## K₂CdSiTe₄ (space group No. 42)
AM05 results
remark: doubtful: it includes the strain energy of another functional's geometry
formation energy: -0.55 eV per atom

## CuCoBr₂I₂ (space group No. 1)
r2SCAN+rVV10 results
net magnetic moment μ: 0.00 μ_B/atom